Calculated properties

Within r2SCAN+rVV10, the (20-1) surface of InTe5 (Cm) is found to have a γ_surf of 0.33 J/m2.

The (100) surface of Sb4O5Cl2 (P21/c) was studied in r2SCAN+rVV10, where its γ_surf equals 0.27 J/m2.